{"formula": "amorphous GeSe2", "case": "reaction Ge-Se + NH3 → Ge-NH2 + H-Se of one molecule with one Ge-Se bond, at one 2.4 Å bond picked for a low transition state, with the attacked Ge bonded to 4 Se, and the leaving Se to 2 Ge at an angle of 79° to the bond", "xc": "r²SCAN+rVV10", "remark": "this method missed its lab check on reaction energies; a learned potential made the glass", "reaction energy relative to the gas-phase molecule and the pristine glass (negative = exothermic) [eV]": 0.19}
{"formula": "amorphous Si3N4 bearing 4.3 NH2 groups and 4.3 NH groups per square nanometer", "case": "O atom (in a molecule with no bond to the surface; bonded to H and C; donating an H bond to O) of intact adsorbed hexafluoroacetylacetone (enol), areal coverage of 0.86 per square nanometer", "xc": "r²SCAN ΔSCF on r²SCAN+rVV10 geometries", "remark": "not checked against measurements; one small patch, and a learned potential made the glass; the surface is metastable, as it has a lower form; at best metastable, as a reacted form is lower; less sure, as electrons probably drifted into a level that the hole pulls down; a charge-transfer final state, so the main line may lie higher", "ΔBE of O 1s with respect to O bonded to H and C in isolated gas-phase hexafluoroacetylacetone [eV]": -2.31, "final-state (screening) part of the O 1s shift (relative to O bonded to H and C in gaseous Hhfac) [eV]": -1.83}
{"formula": "magnesium oxide", "sg": "Fm-3m, No. 225", "case": "recoiling O atom, single 42.8 eV recoil event, 6 Mg nearest neighbours, 184-atom supercell at 0 K, initial velocity ~3° from [211] and 33° from the vector to one of those neighbours, aimed to miss the Mg atom 1.8 Å ahead by 1.1 Å", "xc": "r²SCAN molecular dynamics", "recoil atom kinetic energy after 2.48 fs [eV]": 40.52, "recoil atom kinetic energy after 3.98 fs [eV]": 36.03, "recoil atom kinetic energy after 5.53 fs [eV]": 29.42, "recoil atom kinetic energy after 8.42 fs [eV]": 23.00, "recoil atom kinetic energy after 12.42 fs [eV]": 18.22, "recoil atom kinetic energy after 19.14 fs [eV]": 2.90}
{"formula": "amorphous In-Ga-Zn oxide (In:Ga:Zn = 2:3:1)", "case": "In atom (bonded to 5 O; 3.68 Å from the defect) at an O vacancy (charge +2; the missing O was bonded to 2 In, 1 Ga and 1 Zn; nearest metals In at 2.3 Å, In at 2.6 Å, Zn at 2.7 Å, Ga at 2.7 Å and In at 3.4 Å)", "xc": "LAK on r²SCAN geometries", "remark": "such values missed their lab check, which had only other elements; a learned potential made the glass", "¹¹⁵In quadrupolar coupling constant C_Q [MHz]": 103}
{"formula": "an N vacancy near the interface of Al2O3 on Al0.25Ga0.75N(0001)", "case": "3.5 Å into the Al0.25Ga0.75N from interface 2, the N face, (000-1), of Al0.25Ga0.75N against Al2O3, at a site bonded to 4 Ga, Fermi level at the VBM of Al0.25Ga0.75N, against N2 molecules", "xc": "r²SCAN", "remark": "one site in one model; not checked against measurements", "formation energy for a defect charge of +2 [eV]": 1.04, "formation energy for a defect charge of +1 [eV]": 1.39, "formation energy for a defect charge of 0 [eV]": 4.07, "formation energy for a defect charge of -1 [eV]": 6.81}
{"formula": "HZO", "sg": "Pc, No. 7", "case": "substitutional Si on the Hf site paired with substitutional N on the O site, polar orthorhombic phase, Hf and Zr in alternate (001) planes, charge +2, spin 1/2, on the O site with 2 Hf and 2 Zr at a mean 2.19 Å, about C1 symmetry, nucleus: Zr with 6 O at 2.00 to 2.17 Å and 1 N at 2.39 Å, 2.39 Å from the atom with the most spin", "xc": "r²SCAN on HSE06 geometries", "CQ(⁹¹Zr) [MHz]": 34.1, "spin-up minus spin-down electron count in the atom's Voronoi cell [electrons]": -0.005}
{"formula": "a free-standing (111) film of 6 cation layers cut from monoclinic (P21/c) ZrO2", "case": "bare, doped with 1 Ge for Zr per 49 Å² cell, dopants in the outermost cation layer", "xc": "one-shot HSE06 on r²SCAN+rVV10 orbitals and geometries", "remark": "the same calculation in r2SCAN+rVV10 missed its lab check; includes a lasting rearrangement of the host", "Ge segregation energy relative to the film center, negative when favorable [eV per Ge]": -0.932}
{"formula": "calcium fluoride", "sg": "Fm-3m, No. 225", "case": "interstitial vanadium diffusion, path: the lowest for long-range travel, charge +2", "xc": "HSE", "remark": "depends on the cell's size; the supercell may bias an open shell's anisotropy; not checked against measurements", "ΔP_min, lowest principal value of the transition-state elastic dipole tensor less the orientational average of the ground-state one (P > 0 for expansion) [eV]": -0.2, "second-largest eigenvalue of the migration dipole tensor P_sad − ⟨Pgs⟩, ground state averaged over its orientations, positive sign for dilation [eV]": 5.2, "ΔP_max, largest principal elastic dipole of the transition state after subtracting the orientation-averaged ground-state dipole (positive for dilatation of the crystal) [eV]": 16.1}
{"formula": "Pca2_1 HfO2 (001) slab in vacuum (6 cation layers)", "case": "polar c axis, 2 H2O adsorbed on each surface per 26 Å² cell, surfaces labeled by the as-cut polarization", "xc": "r²SCAN+rVV10", "remark": "not checked against measurements; the film left that phase as it relaxed, and what it became depends on the search", "excess normal force per unit width per face along the 5.01 Å cell edge (positive in tension) [N/m]": -7.31, "excess in-plane normal force per unit width per face perpendicular to the 5.01 Å cell edge (positive in tension) [N/m]": -7.99, "per-face excess shear stress magnitude along the 5.01 Å cell vector [N/m]": 0.10}
{"formula": "gas-phase protonolysis TS for IrF6 + PH3 → Ir(PH2)F5 + HF", "case": "quartet path, step 1 of 2", "xc": "ωB97X-D3(BJ)", "Ir-F bond length (bond that breaks during the reaction) [Å]": 2.09, "Mayer bond order of the Ir–F bond broken in the reaction": 0.36, "H-P bond length (bond that breaks during the reaction) [Å]": 1.93, "Mayer bond order of the H–P bond broken in the reaction": 0.31, "Ir-P bond distance (bond that forms during the reaction) [Å]": 4.00, "Ir–P Mayer BO (bond made in the reaction)": 0.00}
{"formula": "wurtzite-type BeO with magnesium substituted on 25% of the cation sites", "case": "zero stress, single Be36Mg12O48 SQS, homogeneous polarization switching via the nonpolar h-BN-like phase", "xc": "r²SCAN+rVV10", "remark": "not checked against measurements", "polarisation switching barrier [meV per formula unit]": 237.9, "reaction energy of polarization switching, E_final − E_initial, without dopant rearrangement [meV per formula unit]": 7.2}
{"formula": "deprotonation of [Ag(C3H3O4)(H2O)2] to [Ag(C3H2O4)(H2O)2]⁻ and H⁺ in aqueous solution", "case": "ligand, in any protonation state: malonate", "xc": "r²SCAN-D4/SMD//B3LYP-D4 with no outer waters and a literature proton hydration energy", "remark": "the same calculation in ωB97M-V/SMD missed its lab check; the method's mean absolute error on like measurements is 4.0 log units", "dissociation constant (pKa, 25 °C)": 9.0}